We ran PET-OMAD-S (machine-learned potential) on CaAgGe (#189) and found that its bulk modulus is 63 GPa.
We ran optB86b-vdW on GeSSe (#156) and found that its density of states within about 0.2 eV of the Fermi level is 0.216 states/eV per atom.
When Li₂ZnO₂ (#14) is calculated with GGA-PBE (remark: doubtful), the hole mass (harmonic mean over directions) is 1.360 m_e.
We ran MACE-MPA-0+D3(BJ) (machine-learned potential) on SnSi₄C₅ (#119) (+3.38% shear strain between [110] and [001]) and found that its energy relative to the unstrained cell is 6.644 meV/atom and its shear stress is 5.572 GPa.